The initial uptake of bis(acetylacetonato)dicarbonylruthenium after the inhibitor aniline (100 Pa; a layer with a one-molecule gap in each cell wherever it stays) on clean Ru(0001) vs. SiOCH modelled as methylated a-SiO2 with 2.8 Si-CH3/nm² and 1.4 OH/nm² (precursor at 10 Pa) was studied in transition-state theory on optB88-vdW//r2SCAN+rVV10 (no better than guessing on published processes) (remark: r2SCAN+rVV10 missed its lab check on sticking probabilities; first steps on ideal surfaces, not a film's selectivity; one patch of a glass that a learned potential made; the limits are for a further step that takes 1 s or no time; the slab may have a lower form; this approach missed its lab check on selectivity; uptake on Ru(0001) may be too high; uptake on SiOCH is rough), where its lower bound on the uptake rate on Ru(0001) relative to that on SiOCH at 150 °C, as log10 equals 6.4 and its upper limit of the common logarithm of the uptake rate on Ru(0001) divided by that on SiOCH, 150 °C equals 9.2.